Calculated properties

V_{B}^0 in LaBN2 (P-1) was studied in DFT (r2SCAN), where its total magnetic moment change ΔM upon vacancy formation equals 1 Bohr magnetons.

V_{O}^0 in LiBTeO5 (P21/c) was studied in DFT (r2SCAN), where its total magnetic moment change ΔM upon vacancy formation equals 0.00 Bohr magnetons.

V_{S}^0 in SmSe2S (Cmcm) was studied in r2SCAN+rVV10 (remark: 4f moments left out), where its total magnetic moment change ΔM upon vacancy formation equals 0.00 Bohr magnetons.

Within DFT (r2SCAN), a neutral O vacancy in SbB5As4O20 (I-4) is found to have a total magnetic moment change ΔM upon vacancy formation of 0.00 Bohr magnetons.